Simulation summary

## the reaction AlH(CH3)2* → AlH(CH3)* + CH3* on Al-terminated Al3Ti(110) precovered with 10.0 Cl per nm², 1.4 nm² cell
harmonic transition-state theory on rev-vdW-DF2 results
remark: this method missed its lab check on clean surfaces' barriers; the surface itself rearranges; the layer rearranges into a lower form than its reference; an adsorbed state may be short-lived; the layer has a lower arrangement that the search missed; may include a further rebuilding of the surface; only an estimate, as no saddle converged
log10 of the reverse reaction rate per site in s⁻¹ at unit coverages and 300 °C: 10.0

## reaction SiH2Cl2* → SiH2Cl* + Cl* on Si-terminated MnP-type RhSi(011) (axes b < a < c) precovered with 4.4 PF3 per nm², lateral cell area: 1.58 nm²
harmonic transition-state theory on RPBE//rev-vdW-DF2 results
log10 of the reverse reaction rate per site in s⁻¹ at unit coverages and 300 °C: -1.3
log10 of the reactive sticking coefficient at 300 °C, neglecting site blocking by the layer: -28.7

## SiI$_{2}$OC(CH$_{3}$)(CHC(CH$_{3}$)(O))(a) → acac(a) + SiI$_{2}$(a) on CoSi$_{2}$ (110) with Co/Si termination, acac: acetylacetonate
harmonic transition-state theory on rev-vdW-DF2 results
remark: this method missed its lab check on barriers; an adsorbate has partly split
log10 of the reverse reaction rate per site in s⁻¹ at unit coverages and 300 °C: 8.7

## reaction Rh(EtCp)(chd)* → Rh(cyclo[CH2CHCHCHCHCH])(EtCp)* + H* on Rh(100), chd: 1,3-cyclohexadiene
harmonic transition-state theory on optB88-vdW//rev-vdW-DF2 results
remark: the same calculation in rev-vdW-DF2 missed its lab check on barriers; an adsorbate's ring lies on the surface, and has nearly left its metal; a lower path, on which other bonds change too, may exist
log10 of the reverse reaction rate per site in s⁻¹ at unit coverages and 300 °C: -25.4

## reaction Ni(iPr-dad)2* → Ni(CH3CH(CH3)NCHCHNC(CH3)CH3)(iPr-dad)* + H* on Ni(111), iPr-dad: 1,4-diisopropyl-1,4-diazabutadiene
harmonic transition-state theory on optB88-vdW//rev-vdW-DF2 results
remark: the same calculation in rev-vdW-DF2 missed its lab check on barriers; close to its periodic image, so may depend on the cell's size; the barrier may be far too high, as the path may not begin at the reactant's lowest pose
log10 of the reverse reaction rate per site in s⁻¹ at unit coverages and 300 °C: -1.0

## decomposition of SiFI3* into SiI3* and F* over Si/Ti-terminated TiSi2(131) in the C54 phase (lattice constants ordered a < b < c)
harmonic transition-state theory on RPBE//rev-vdW-DF2 results
remark: the path may rise further; it probably has a faster way to split; only an estimate, as no saddle converged
log10 of the reverse reaction rate per site in s⁻¹ at unit coverages and 300 °C: -4.2
log₁₀ of the surface reaction probability per collision from the gas phase at 300 °C: -1.2

## CO$_{2}$* → CO* + O* on Ir(211) at a CO precoverage of 7.3 nm⁻², lateral cell area: 1.09 nm²
harmonic transition-state theory on rev-vdW-DF2 results
remark: this method missed its lab check on clean surfaces' barriers; the layer rearranges into a higher form than its reference, and a lower one may exist; the layer has a lower arrangement that the search missed; the barrier may be too high, as the path starts above the reactants' lowest state; counts from the reactant's rearranged layer
log10 of the reverse reaction rate per site in s⁻¹ at unit coverages and 300 °C: -1.3

## Si$_{2}$H$_{6}$* → 2 SiH$_{3}$* on Si-precovered Ru(10$\bar{1}$5) (5.9 Si/nm²), lateral cell area: 1.35 nm²
harmonic transition-state theory on RPBE//rev-vdW-DF2 results
log10 of the reverse reaction rate per site in s⁻¹ at unit coverages and 300 °C: -2.3
log₁₀ of the surface reaction probability per collision from the gas phase at 300 °C: 0.0

## the reaction MoO2I2* → MoO2I* + I* on Mo(110) precovered with 8.9 C per nm², 1.12 nm² cell
harmonic transition-state theory on r2SCAN+rVV10//rev-vdW-DF2 results
remark: the same calculation in rev-vdW-DF2 missed its lab check on clean surfaces' barriers; the surface itself rearranges; the layer rearranges into a higher form than its reference, and a lower one may exist; the layer has a lower arrangement that the search missed; may include a further rebuilding of the surface
log10 of the reverse reaction rate per site in s⁻¹ at unit coverages and 300 °C: 9.1

## the reaction acac* + H2O* → Hacac* + OH* on Cu(111), Hacac: acetylacetone (enol), acac: acetylacetonate
harmonic transition-state theory on rev-vdW-DF2 results
remark: this method missed its lab check on barriers
log10 of the reverse reaction rate per site in s⁻¹ at unit coverages and 300 °C: 11.6

## elementary step SiH$_{2}$Cl$_{2}$* → SiH$_{2}$Cl* + Cl* on Mo$_{3}$Si(110) (Si termination) with PF$_{3}$ pre-adsorbed at 3.7 per nm², lateral cell area: 1.35 nm²
harmonic transition-state theory on rev-vdW-DF2 results
remark: this method missed its lab check on clean surfaces' barriers; the layer rearranges into a higher form than its reference, and a lower one may exist
log10 of the reverse reaction rate per site in s⁻¹ at unit coverages and 300 °C: 6.6
log10 of the reactive sticking coefficient at 300 °C, neglecting site blocking by the layer: -1.8

## formation of HI* and OH* from H$_{2}$O* and I* on the silicon-terminated HfSi(210) surface (indexed with b < c < a)
harmonic transition-state theory on optB88-vdW//rev-vdW-DF2 results
remark: the same calculation in rev-vdW-DF2 missed its lab check on barriers
log10 of the reverse reaction rate per site in s⁻¹ at unit coverages and 300 °C: 10.4

## SiHCl$_{3}$* dissociation to SiCl$_{3}$* and H* on NiSi(010) with mixed Ni/Si termination (indexed with b < a < c)
harmonic transition-state theory on RPBE//rev-vdW-DF2 results
log10 of the reverse reaction rate per site in s⁻¹ at unit coverages and 300 °C: 6.5
log₁₀ of the surface reaction probability per collision from the gas phase at 300 °C: -5.9

## the reaction SiH3CH3* → SiH2CH3* + H* on Si-terminated PtSi(011) (axes b < a < c) precovered with 5.1 F per nm², 1.58 nm² cell
harmonic transition-state theory on RPBE//rev-vdW-DF2 results
log10 of the reverse reaction rate per site in s⁻¹ at unit coverages and 300 °C: 11.1

## H–I bond cleavage (HI* → H* + I*) on the O-covered (14.5 atoms/nm²) Si termination of tetragonal WSi$_{2}$(112), lateral cell area: 1.24 nm²
harmonic transition-state theory on r2SCAN+rVV10//rev-vdW-DF2 results
remark: the same calculation in rev-vdW-DF2 missed its lab check on clean surfaces' barriers; the surface itself rearranges; the layer rearranges into a lower form than its reference; the layer has a lower arrangement that the search missed; the barrier may be too high, as the path starts above the reactants' lowest state; the layer rearranges into a higher form than its reference, and a lower one may exist; may include a further rebuilding of the surface
log10 of the reverse reaction rate per site in s⁻¹ at unit coverages and 300 °C: -13.1

## surface reaction MoCl$_{4}$_ads + Si_ads → MoCl$_{3}$_ads + SiCl_ads on Si-terminated Mo$_{5}$Si$_{3}$(110)
harmonic transition-state theory on rev-vdW-DF2 results
remark: this method missed its lab check on barriers; the barrier may be far too high, as the path may not begin at the reactant's lowest pose; the path may not begin at the reactant's pose
log10 of the reverse reaction rate per site in s⁻¹ at unit coverages and 300 °C: -4.7